We ran r²SCAN on PdTi2Sb (P4/mmm, tetragonal) and found that its states at the Fermi level per eV per atom of its element (Ti 3d) is 0.58, its states at the Fermi level per eV per atom of its element (Pd 4d) is 0.14, its states at the Fermi level per eV per atom of its element (Sb 5s) is 0.009 and its states at the Fermi level per eV per atom of its element (Sb 5p) is 0.074.
We ran r²SCAN on V2Ni2Pd (P4/mbm) and found that its states at the Fermi level per eV per atom of its element (V 3d) is 0.66, its states at the Fermi level per eV per atom of its element (Ni 3d) is 0.27 and its states at the Fermi level per eV per atom of its element (Pd 4d) is 0.22.
When Hf3Ag4 (I4/mmm) is calculated with r²SCAN, the states at the Fermi level per eV per atom of its element (Hf 5d) is 0.49 and the states at the Fermi level per eV per atom of its element (Ag 4d) is 0.026.
We ran r²SCAN on AuV15 (Pmmm, orthorhombic) and found that its states at the Fermi level per eV per atom of its element (V 3d) is 1.02 and its states at the Fermi level per eV per atom of its element (Au 5d) is 0.15.
We ran r2SCAN+rVV10 on Ba4PdBi8 (Pmm2) and found that its states at the Fermi level per eV per atom of its element (Ba 5d) is 0.23, its states at the Fermi level per eV per atom of its element (Pd 4d) is 0.28, its states at the Fermi level per eV per atom of its element (Bi 6s) is 0.026 and its states at the Fermi level per eV per atom of its element (Bi 6p) is 0.42.
We ran r²SCAN on Cr8Nb3Si8 (Pnma, orthorhombic) and found that its states at the Fermi level per eV per atom of its element (Nb 4d) is 0.65, its states at the Fermi level per eV per atom of its element (Cr 3d) is 0.92 and its states at the Fermi level per eV per atom of its element (Si 3p) is 0.11.
We ran r²SCAN on AlZn4Ni5 (P4/mmm, tetragonal) and found that its states at the Fermi level per eV per atom of its element (Ni 3d) is 0.44, its states at the Fermi level per eV per atom of its element (Zn 3d) is 0.010 and its states at the Fermi level per eV per atom of its element (Al 3p) is 0.31.
We ran r²SCAN on Mo2NbTi2 (R-3m, rhombohedral) and found that its states at the Fermi level per eV per atom of its element (Ti 3d) is 1.29, its states at the Fermi level per eV per atom of its element (Nb 4d) is 0.66 and its states at the Fermi level per eV per atom of its element (Mo 4d) is 0.70.
When AuRu2Nb3 (P4/mmm, tetragonal) is calculated with r²SCAN, the states at the Fermi level per eV per atom of its element (Nb 4d) is 0.94, the states at the Fermi level per eV per atom of its element (Ru 4d) is 0.51 and the states at the Fermi level per eV per atom of its element (Au 5d) is 0.18.
We ran r²SCAN on Y3PtGa3Sn2 (P-62m) and found that its states at the Fermi level per eV per atom of its element (Y 4d) is 0.60, its states at the Fermi level per eV per atom of its element (Pt 5d) is 0.39, its states at the Fermi level per eV per atom of its element (Ga 4s) is 0.096, its states at the Fermi level per eV per atom of its element (Ga 4p) is 0.22, its states at the Fermi level per eV per atom of its element (Sn 5s) is 0.037 and its states at the Fermi level per eV per atom of its element (Sn 5p) is 0.18.
We ran r²SCAN on Ni2VP2 (P-3m1, trigonal) and found that its states at the Fermi level per eV per atom of its element (V 3d) is 1.16, its states at the Fermi level per eV per atom of its element (Ni 3d) is 0.78 and its states at the Fermi level per eV per atom of its element (P 3p) is 0.37.
When InPt3Mg3 (R-3m, rhombohedral) is calculated with r²SCAN, the states at the Fermi level per eV per atom of its element (Pt 5d) is 0.29, the states at the Fermi level per eV per atom of its element (In 5s) is 0.12 and the states at the Fermi level per eV per atom of its element (In 5p) is 0.41.